Within r2SCAN+rVV10 with HSE06 band edges, LiBr(100) (Fm3̄m) on La₂GeI₂(0001) (R3̄m) is found to have a valence-band edge of LiBr above that of La₂GeI₂ of -1.76 eV and a conduction-band edge of LiBr above that of La₂GeI₂ of 3.74 eV.
Within r2SCAN+rVV10 with HSE06 band edges, RbBr(100) (Fm3̄m) on K₂PtCl₄(001) (P4/mmm) is found to have a valence-band edge of RbBr above that of K₂PtCl₄ of -1.38 eV and a conduction-band edge of RbBr above that of K₂PtCl₄ of 0.907 eV.
RbI(100) (Fm3̄m) on AgYTe₂(001) (P4̄2₁m) was studied in r2SCAN+rVV10 with HSE06 band edges, where its valence-band edge of RbI above that of AgYTe₂ equals -1.61 eV and its conduction-band edge of RbI above that of AgYTe₂ equals 1.56 eV.
MoS₂(0001) (P6₃/mmc) on YSF(0001) (P6₃/mmc) was studied in r2SCAN+rVV10 with HSE06 band edges, where its valence-band edge of MoS₂ above that of YSF equals 1.30 eV and its conduction-band edge of MoS₂ above that of YSF equals -0.789 eV.
SrCl₂(111) (Fm3̄m) on BaMg₂Sb₂(0001) (P3̄m1) was studied in r2SCAN+rVV10 with HSE06 band edges, where its valence-band edge of SrCl₂ above that of BaMg₂Sb₂ equals -4.08 eV and its conduction-band edge of SrCl₂ above that of BaMg₂Sb₂ equals 1.41 eV.
BN(0001) (P6₃/mmc) on AlSb(110) (F4̄3m) was studied in r2SCAN+rVV10 with HSE06 band edges, where its valence-band edge of BN above that of AlSb equals -1.72 eV and its conduction-band edge of BN above that of AlSb equals 2.25 eV.
Within r2SCAN+rVV10 with HSE06 band edges, SnO₂(110) (P4₂/mnm) on CdTe(100) (F4̄3m), fit 2 is found to have a valence-band edge of SnO₂ above that of CdTe of -3.11 eV and a conduction-band edge of SnO₂ above that of CdTe of -1.55 eV.
Within r2SCAN+rVV10 with HSE06 band edges, CuGaSe₂(110) (I4̄2d) on SiGe(110) (F4̄3m) is found to have a valence-band edge of CuGaSe₂ above that of SiGe of -0.730 eV and a conduction-band edge of CuGaSe₂ above that of SiGe of -0.374 eV.
Within r2SCAN+rVV10 with HSE06 band edges, BaF₂(110) (Fm3̄m) on InAs(110) (F4̄3m) is found to have a valence-band edge of BaF₂ above that of InAs of -5.23 eV and a conduction-band edge of BaF₂ above that of InAs of 3.31 eV.
Fm-3m ScN(100) on P-1 HfZrO4(001) [baddeleyite (001)], fit 2 was studied in r2SCAN+rVV10 with HSE06 band edges, where its valence-band edge of ScN above that of HfZrO₄ equals 2.10 eV and its conduction-band edge of ScN above that of HfZrO₄ equals -2.34 eV.
SnS₂(0001) (P3̄m1) on AgGaS₂(110) (I4̄2d) was studied in r2SCAN+rVV10 with HSE06 band edges, where its valence-band edge of SnS₂ above that of AgGaS₂ equals -0.803 eV and its conduction-band edge of SnS₂ above that of AgGaS₂ equals -0.791 eV.
Within r2SCAN+rVV10 with HSE06 band edges, YOF(0001) (R3̄m) on MnPS₃(001) (C2/m) is found to have a valence-band edge of YOF above that of MnPS₃ of -0.544 eV and a conduction-band edge of YOF above that of MnPS₃ of 3.13 eV.
P41212 SiO2(001) on I-42d CuBS2(101) was studied in r2SCAN+rVV10 with HSE06 band edges, where its valence-band edge of SiO₂ above that of CuBS₂ equals -3.32 eV and its conduction-band edge of SiO₂ above that of CuBS₂ equals 1.50 eV.
Within r2SCAN+rVV10 with HSE06 band edges, RbI(110) (Fm3̄m) on Ag₂MoO₄(110) (Fd3̄m) is found to have a valence-band edge of RbI above that of Ag₂MoO₄ of -0.0345 eV and a conduction-band edge of RbI above that of Ag₂MoO₄ of 1.08 eV.
Within r2SCAN+rVV10 with HSE06 band edges, MgS(100) (Fm3̄m) on Ga₂O₃(011̄2) (R3̄c) is found to have a valence-band edge of MgS above that of Ga₂O₃ of 1.63 eV and a conduction-band edge of MgS above that of Ga₂O₃ of 0.829 eV.
Within r2SCAN+rVV10 with HSE06 band edges, SnS₂(0001) (P3̄m1) on Hf₂N₂S(0001) (P3̄m1), fit 2 is found to have a valence-band edge of SnS₂ above that of Hf₂N₂S of -1.33 eV and a conduction-band edge of SnS₂ above that of Hf₂N₂S of -0.797 eV.
F-43m CuBr(110) on F-43m SiGe(110) was studied in r2SCAN+rVV10 with HSE06 band edges, where its valence-band edge of CuBr above that of SiGe equals -0.801 eV and its conduction-band edge of CuBr above that of SiGe equals 0.378 eV.
NaBr(100) (Fm3̄m) on Nd₂O₂Se(0001) (P3̄m1) was studied in r2SCAN+rVV10 with HSE06 band edges (remark: 4f levels left out), where its valence-band edge of NaBr above that of Nd₂O₂Se equals -2.15 eV and its conduction-band edge of NaBr above that of Nd₂O₂Se equals 0.204 eV.
Within r2SCAN+rVV10 with HSE06 band edges, HgI₂(001) (P4₂/nmc) on Te₂SO₇(010) (Pmn2₁) is found to have a valence-band edge of HgI₂ above that of Te₂SO₇ of 2.86 eV and a conduction-band edge of HgI₂ above that of Te₂SO₇ of -0.197 eV.
Within r2SCAN+rVV10 with HSE06 band edges, InPO₄(011) (Cmcm) on GeAsSe(001) (Pnna) is found to have a valence-band edge of InPO₄ above that of GeAsSe of -2.62 eV and a conduction-band edge of InPO₄ above that of GeAsSe of -0.367 eV.
Cmcm InBr(010) on I4/mmm Rb2CaH4(001) was studied in r2SCAN+rVV10 with HSE06 band edges, where its valence-band edge of InBr above that of Rb₂CaH₄ equals 1.37 eV and its conduction-band edge of InBr above that of Rb₂CaH₄ equals -1.75 eV.
Within r2SCAN+rVV10 with HSE06 band edges, ZrO₂(110) (Fm3̄m) on HfZrO₄(001) (P1̄) [baddeleyite (001)] is found to have a valence-band edge of ZrO₂ above that of HfZrO₄ of 0.0393 eV and a conduction-band edge of ZrO₂ above that of HfZrO₄ of -0.334 eV.
ZnS(110) (F4̄3m) on Cu₃NbS₄(110) (P4̄3m) was studied in r2SCAN+rVV10 with HSE06 band edges, where its valence-band edge of ZnS above that of Cu₃NbS₄ equals -0.803 eV and its conduction-band edge of ZnS above that of Cu₃NbS₄ equals 0.0229 eV.
AlN(0001)A (P6₃mc) on ZnO(0001)B (P6₃mc), fit 4 was studied in r2SCAN+rVV10 with HSE06 band edges, where its valence-band edge of AlN above that of ZnO equals 0.0595 eV and its conduction-band edge of AlN above that of ZnO equals 3.18 eV. Experimentally, the interface of AlN with ZnO has a valence band offset of 0.4 eV (in size, film, ZnO grown by plasma-enhanced MBE, XPS) and a conduction band offset of 3.29 eV (in size, XPS).
ZnF₂(100) (P4₂/mnm) on Bi₂MoO₆(100) (Pca2₁) was studied in r2SCAN+rVV10 with HSE06 band edges, where its valence-band edge of ZnF₂ above that of Bi₂MoO₆ equals -1.65 eV and its conduction-band edge of ZnF₂ above that of Bi₂MoO₆ equals 1.46 eV.
ZnSe₂(100) (Pa3̄) on MgSe₂(100) (Pa3̄) was studied in r2SCAN+rVV10 with HSE06 band edges, where its valence-band edge of ZnSe₂ above that of MgSe₂ equals 0.828 eV and its conduction-band edge of ZnSe₂ above that of MgSe₂ equals -0.185 eV.
ZnO(112̄0) (P6₃mc) on SnO(001) (P4/nmm) was studied in r2SCAN+rVV10 with HSE06 band edges, where its valence-band edge of ZnO above that of SnO equals -1.64 eV and its conduction-band edge of ZnO above that of SnO equals 0.639 eV.
PbZrO₃(001) (Pbam) on AlP(100) (F4̄3m) was studied in r2SCAN+rVV10 with HSE06 band edges, where its valence-band edge of PbZrO₃ above that of AlP equals -1.83 eV and its conduction-band edge of PbZrO₃ above that of AlP equals -0.558 eV.
TiO₂(112) (I4₁/amd) on CdCN₂(011̄2) (R3̄m) was studied in r2SCAN+rVV10 with HSE06 band edges, where its valence-band edge of TiO₂ above that of CdCN₂ equals -1.89 eV and its conduction-band edge of TiO₂ above that of CdCN₂ equals -1.89 eV.
Within r2SCAN+rVV10 with HSE06 band edges, NaF(100) (Fm3̄m) on ZnAl₂S₄(100) (Fd3̄m) is found to have a valence-band edge of NaF above that of ZnAl₂S₄ of -2.77 eV and a conduction-band edge of NaF above that of ZnAl₂S₄ of 2.66 eV.
CaO₂H₂(0001) (P3̄m1) on Sr₃SiO₅(101) (P4/ncc) was studied in r2SCAN+rVV10 with HSE06 band edges, where its valence-band edge of CaO₂H₂ above that of Sr₃SiO₅ equals -1.10 eV and its conduction-band edge of CaO₂H₂ above that of Sr₃SiO₅ equals -0.566 eV.
MgF₂(100) (P4₂/mnm) on Te₂SO₇(010) (Pmn2₁), fit 3 was studied in r2SCAN+rVV10 with HSE06 band edges, where its valence-band edge of MgF₂ above that of Te₂SO₇ equals -1.30 eV and its conduction-band edge of MgF₂ above that of Te₂SO₇ equals 3.51 eV.